First-principles data

crystal  symmetry  system  method  remark  surface energy [J m-2]  experimental value
(0001) Co3Ga4 surface  R-3m, No. 166  slab thickness = 19.2 Å  r²SCAN  -  1.51  -
(010) HfPtSi2 surface  Pmn21, No. 31  slab thickness = 5.7 Å  r²SCAN  -  1.48  -
(101) ReCr2O6 surface  P42/mnm, No. 136  slab thickness = 8.0 Å  r²SCAN+rVV10  doubtful: it includes the strain energy of another functional's geometry  1.88  -
(100) BaSrMgAs2 surface  Cmc21, No. 36  slab thickness = 4.5 Å  PET-OMAD-S (machine-learned potential)  -  0.64  -
CaSc4Zn5  P4/mmm  (101) surface, 9.9 Å film  r²SCAN  -  1.48  -
MgHf2Ir3  P4/mmm  (101) surface, 6.0 Å film  MS0  doubtful: it includes the strain energy of another functional's geometry  2.48  -
(010) TiRh6Al5 surface  Cmmm, No. 65  slab thickness = 12.6 Å  LDA  doubtful: it includes the strain energy of another functional's geometry  1.98  -
(001) Au2Cu surface  I4/mmm, No. 139  slab thickness = 16.5 Å  r²SCAN  -  0.83  -
CuTa2O6  Imm2  (100) surface, 5.7 Å film  r²SCAN+D3(BJ)-ATM  doubtful: it includes the strain energy of another functional's geometry  0.98  -
BaIn2Te4  I422  (100) surface, 4.2 Å film  PBEsol  -  0.23  -
(11-20) CdSnS2 surface  P63mc, No. 186  slab thickness = 4.0 Å  LDA  doubtful: it includes the strain energy of another functional's geometry  0.40  -
(11-20) KTlO2 surface  R-3m, No. 166  slab thickness = 8.6 Å  SevenNet-0 (machine-learned potential)  -  0.52  -
(100) Ba2InTe4 surface  P21/m, No. 11  slab thickness = 7.8 Å  HISS  doubtful: it includes the strain energy of another functional's geometry  0.36  -
Sc2PBi  P63/mmc  (11-20) surface, 9.4 Å film  PET-OMat-S (machine-learned potential)  -  1.04  -
(100) InGa2As2Sb surface  Imm2, No. 44  slab thickness = 4.2 Å  MACE-MPA-0 (machine-learned potential)  -  0.37  -
(11-20) CaScCu2Ga2 surface  P-3m1, No. 164  slab thickness = 6.4 Å  PBEsol  -  1.54  -
HfCo2B2  I4/mmm  (100) surface, 5.1 Å film  mBEEF  doubtful: it includes the strain energy of another functional's geometry  3.38  -
MgSc6Cu5  Cmmm  (010) surface, 13.8 Å film  r²SCAN  -  1.33  -
(10-11) Tl2CrF6 surface  P-3m1, No. 164  slab thickness = 10.4 Å  PBEsol  -  0.12  -
(110) Sc2RuSn surface  P4/mmm, No. 123  slab thickness = 6.8 Å  PBEsol  -  1.49  -
PtCu4Ga  P-3m1  (10-10) surface, 3.6 Å film  AM05  doubtful: it includes the strain energy of another functional's geometry  1.92  -
(10-10) Ga6P5As surface  P31m, No. 157  slab thickness = 17.4 Å  PBEsol+D3(BJ)  doubtful: it includes the strain energy of another functional's geometry  1.05  -
(110) CaLa5 surface  P4/mmm, No. 123  slab thickness = 7.7 Å  r²SCAN  -  0.68  -
(010) RbCl2F surface  Cm, No. 8  slab thickness = 4.6 Å  r²SCAN  -  0.12  -
Na2TlAs  P21/m  (010) surface, 11.3 Å film  r²SCAN  -  0.41  -
(001) Pt4In surface  Imma, No. 74  slab thickness = 13.9 Å  PBEsol  -  1.89  -
(11-20) Na3LaCl6 surface  R-3, No. 148  slab thickness = 3.5 Å  HSE06  -  0.18  -
(100) CrB-type NbB surface  -  slab thickness = 9.8 Å  PBEsol  -  4.17  -
Fe  Fm-3m  (001) surface, 3.4 Å film  vdW-DF-C09  doubtful: it includes the strain energy of another functional's geometry  3.30  Fe (δ, Im-3m): mean surface energy = 1.91 J/m² (at melting point, in argon, zero creep)
(001) LiBaGaP2 surface  C2/m, No. 12  slab thickness = 8.3 Å  PBEsol  -  0.51  -
(11-20) ScZrCu4Ga2 surface  P-6m2, No. 187  slab thickness = 10.4 Å  BEEF-vdW  doubtful: it includes the strain energy of another functional's geometry  1.55  -
SnSe  I4/mmm  (110) surface, 12.1 Å film  HSE06  doubtful: it includes the strain energy of another functional's geometry  0.12  -